Crystal & Symmetry & System & Method & Remark & Result \\
\hline
trirutile iron(II) tantalate & - & (100) slab, film 4.8 angstroms in thickness & DFT (r2SCAN) & - & calculated band gap 0.41 eV \\
manganese phosphorus trisulfide & #12 & neutral S-on-P antisite, 30-atom supercell, referenced to the pure elements & DFT (LDA) & doubtful: it includes the strain energy of another functional's geometry & formation energy 1.77 eV \\